Calculated properties

- Mn2Ga2Se5 in P-3m1: r2SCAN+rVV10 average volume per atom 22.9 Å3/atom
- GeNb2O7 in C2: r2SCAN shear modulus of elasticity 69 GPa, elastic modulus (E) 171 GPa
- triclinic GaAlGe₅O₁₃ in #2: r2SCAN+rVV10 ρ 5.99 g/cm3, E_compound − E_competing phases 22 meV/atom, E_coh 5.30 eV per atom
- orthorhombic Ti₆Si₈SbSe in #44: r2SCAN average volume per atom 15.5 Å3/atom
- tetragonal NbGeSb in #139: r2SCAN shear modulus of elasticity 70 GPa, elastic modulus (E) 178 GPa
- trigonal Ba₃Ga₃Sn₂SbO₁₄ in #150: G₀W₀@r2SCAN (with r2SCAN's spin-orbit coupling added) theoretical Eg^dir (G0W0+SOC) 4.98 eV, theoretical G₀W₀+SOC gap difference Eg(direct) − Eg(fundamental) 0.10 eV
- ZrAl in Pbam: r2SCAN ρ 5.09 g/cm3, E_compound − E_competing phases 79 meV/atom, E_coh 5.10 eV per atom, total density of states (TDOS) at EF 0.74 per eV per atom; vs lab value: ZrAl (Cmcm): density 5.02 g/cm³ (X-ray density, Guinier X-ray diffraction)
- tetragonal Cu₂HgO₄ in #88: r2SCAN total magnetic moment per atom 0.00 Bohr magnetons per atom
- tetragonal MnPd₂Zn in #139: r2SCAN formation enthalpy -0.57 eV per atom
- melilite-type Y₂Be₂SiO₇: an estimate of Ce³⁺'s light (r2SCAN+U ΔSCF and a learned potential's force constants) estimated Ce³⁺ Stokes shift 0.17 eV, est. emission FWHM per band (Ce³⁺ doublet, 300 K) 182 meV
- tetragonal Ba₄₀ZrBi₁₅O₁₆ in #139: r2SCAN+rVV10 bulk elastic modulus 39 GPa
- cubic LiGa₃As₂Te₂ in #216: r2SCAN+rVV10 theoretical bandgap 0.86 eV
- SrLa4NiS4 in Cmcm: r2SCAN ρ 5.38 g/cm3, E_compound − E_competing phases 35 meV/atom, E_coh 5.37 eV per atom, total density of states (TDOS) at EF 0.56 per eV per atom
- triclinic BiGe₇O₁₅F in #1: HSE06 formation enthalpy -1.64 eV per atom
- monoclinic Ni₂Ge in #11: PBEsol total magnetic moment per atom 0.00 Bohr magnetons per atom
- hexagonal Ra₃SnO in #194: HSE06 theoretical bandgap 0.63 eV